First-principles data

Calculations on Zr2MoAu (space group P4/mmm) (+0.75% shear strain between [100] and [001]) with r2SCAN yield a density of states within about 0.2 eV of the Fermi level of 0.748 states/eV per atom, a mean Fermi velocity of 4.106 10⁵ m/s, an energy relative to the unstrained cell of 0.080 meV/atom and a shear stress of 0.190 GPa.
With PET-OMAD-S (machine-learned potential), we obtain for AgZnSn (space group F-43m) an energy of formation of 0.03 eV per atom.
Calculations on CaLaPrZn (space group I4/mmm) with PBEsol+SOC yield a net moment of 0.68 μB per atom.
Calculations on Pt2S3Te (space group P3m1) (+1.5% biaxial strain in the (0001) plane) with SCAN yield a density of states within about 0.2 eV of the Fermi level of 0.141 states/eV per atom.
Calculations on bromellite (beryllium oxide) (-1% biaxial strain in the (10-10) plane) with MS-B86bl yield an energy relative to the unstrained cell of 2.225 meV/atom and a mean in-plane stress, positive in tension of -5.044 GPa.
Calculations on La2ZnNiO6 (space group R-3) with r2SCAN yield a lowest optical phonon at the zone centre (negative if imaginary) of 67.82 cm⁻¹.
Calculations on MnCo4Pd (space group P2/m) with PBEsol yield a longitudinal speed of sound in a polycrystal of 5.750 km/s, a transverse speed of sound in a polycrystal of 3.092 km/s and an elastic Debye temperature of 454.3 K.
With AM05, we obtain for InZnF3 (space group Pm-3m) a calculated smallest direct gap of 2.943 eV.